{"compound": "amorphous In-Ga-Zn-O (In:Ga:Zn = 10:1:1)", "system": "O atom (bonded to 3 In and 1 Ga; 3.46 Å from the defect) at an O vacancy holding two H (charge 0; as two H on metals; the missing O was bonded to 2 Ga and 1 Zn; nearest metals Ga at 1.6 Å, Ga at 2.1 Å, Zn at 2.1 Å, Ga at 3.2 Å and In at 3.5 Å)", "method": "r2SCAN meta-GGA", "remark": "such values missed their lab check; a learned potential made the glass; includes a lasting rearrangement of the glass", "NQCC C_Q for ¹⁷O [MHz]": 3.54, "electric field gradient asymmetry parameter": 0.48}